Simulation summary

compound	space group	case	theory	remark	ionization energy [eV]
monoclinic Sr2MnMoO6(001)	-	2 O termination above MnMo, from the bulk band edges	r2SCAN+U	-	5.16
Sc2V3O8 (scandium vanadium oxide)	P-1	(01-1)-oriented surface, O termination above O and ScV, from the bulk band edges	r2SCAN+U	-	5.20
Mg2 O1 S1(001)	Pmmn	MgS termination above O, from the bulk band edges	r2SCAN meta-GGA	-	5.52
Ca5 S1 Se4(001)	Immm	a half layer of CaSe termination above CaSe, CaSe and CaS, from the bulk band edges	r2SCAN+rVV10	-	5.05
MgHfN2	I41/amd	(100) surface, ending in MgHfN2 over MgHfN2, from the bulk band edges	r2SCAN meta-GGA	-	4.24
Y3BiO7 (yttrium bismuth oxide)	P-1	(010)-oriented surface, O termination above O and 2 O, from the bulk band edges	r2SCAN meta-GGA	-	6.31
spinel Y2CdS4(100)	Fd-3m	a half layer of Cd termination above Y2S4, from the bulk band edges	HSE06 hybrid DFT	-	6.17
MgSeO3·2H2O	P21/c	(010) surface, ending in H (out of OH) over H, O (out of MgSeOH), O, O, MgSeH (out of MgSeOH), O, O (out of OH) and H, from the bulk band edges	HSE06 hybrid DFT	-	7.98
MgCd4S5 (magnesium cadmium sulfide)	I-4	(110)-oriented surface, a half layer of S termination above Cd, S and Cd, from the bulk band edges	r2SCAN+rVV10	-	6.99
KC6HO4Cl2·2H2O(011)	P21/c	H (out of CHO) termination above O (out of CHO), H2Cl (out of C2H2OCl), H, a half layer of O, C2O (out of C2H2OCl), HO, CH (out of CHO), C, 2 O, HO, C2HCl, CO (out of CHO) and KO, from the bulk band edges	HSE06 hybrid DFT	-	6.39
Ag1 Cd1 Cu1 Si1 Te4(101)	I-4	a half layer of Cd termination above Te, from the bulk band edges	HSE06 hybrid DFT	-	5.36
SrTi(PO4)2	C2/m	(101) surface, ending in 2 O over 2 O and P, from the bulk band edges	HSE06 hybrid DFT	-	8.77
Ca4PtO6 (calcium platinum oxide)	R-3c	(01-12)-oriented surface, a half layer of Ca termination above O, O, Ca and PtO, from the bulk band edges	r2SCAN meta-GGA	-	2.39
S2 Te1 Zn3(101)	Cc	Zn termination above ZnTeS2, from the bulk band edges	r2SCAN meta-GGA	-	5.79
H3 Ho1 O3(11-20)	P63/m	2 H termination above O and O, from the bulk band edges	r2SCAN meta-GGA	4f levels left out	5.75
Ca1 F1 S2 Sc1(100)	P4/nmm	Ca1 F1 S2 Sc1 termination above Ca1 F1 S2 Sc1, from the bulk band edges	r2SCAN meta-GGA	-	6.45
Tl2Fe3S4 (thallium iron sulfide)	Ibam	(110)-oriented surface, Tl termination above 2 S, from the bulk band edges	r2SCAN meta-GGA	-	4.26
Ba1 Mg2 O8 P2(0001)	R-3	a half layer of Ba termination above O, from the bulk band edges	HSE06 hybrid DFT	-	6.17
LuNb6Cl18	R-3	(01-12) surface, ending in 2 Cl over Cl, from the bulk band edges	HSE06 hybrid DFT	-	5.42
BaBi2S4 (barium bismuth sulfide)	Cmcm	(100)-oriented surface, BaBi2S4 termination above BaBi2S4, from the bulk band edges	HSE06 hybrid DFT	-	5.27
BaPtF6	R-3m	(01-12) surface, ending in F over 2 F, from the bulk band edges	HSE06 hybrid DFT	-	9.29
CdZnS2 (cadmium zinc sulfide)	Pmc21	(010)-oriented surface, CdS termination above Zn, from the bulk band edges	HSE06 hybrid DFT	-	6.54
Sc2ZrMoO8 (scandium zirconium molybdenum oxide)	Cmmm	(010)-oriented surface, 2 O termination above Sc2ZrMoO4, from the bulk band edges	HSE06 hybrid DFT	-	7.84
tetragonal Sr2NiWO6(001)	-	a half layer of Sr2O2 termination above NiWO4, from the bulk band edges	HSE06 hybrid DFT	-	4.56
Ca1 O6 P2(011)	P21/c	O termination above O (out of CaO), Ca, Ca (out of CaO), PO3, 2 O, P and 3 O, from the bulk band edges	r2SCAN meta-GGA	-	7.94
Ag2AlBS4	I-4	(101) surface, ending in S over B, from the bulk band edges	r2SCAN meta-GGA	-	6.25
Ga7AlSb8	F-43m	(110) surface, ending in Ga4Sb4 over Ga3AlSb4, from the bulk band edges	r2SCAN+rVV10	-	4.72
Ba2 O8 Si3(100)	P21	O termination above Ba, from the bulk band edges	HSE06 hybrid DFT	-	7.18
Sn2H3CPO3Cl2(01-1)	P-1	H (out of SnH) termination above HC (out of HCOCl), Sn, H, O, a half layer of P2O2, OCl (out of HCOCl), Cl, Sn (out of SnH) and SnH, from the bulk band edges	r2SCAN+rVV10	-	5.58
Sr3ZnPtO6 (strontium zinc platinum oxide)	R-3c	(10-11)-oriented surface, O termination above SrZn, from the bulk band edges	HSE06 hybrid DFT	-	4.91
Ba4InIrO8 (barium indium iridium oxide)	Cmmm	(041)-oriented surface, BaO termination above In and 2 O, from the bulk band edges	HSE06 hybrid DFT	-	3.94
C5H9CdClN2S3	P-1	(001) surface, ending in H (out of CH2) over H (out of CH), C (out of CH), CH (out of CH2) and 2 H, from the bulk band edges	r2SCAN+rVV10	-	5.12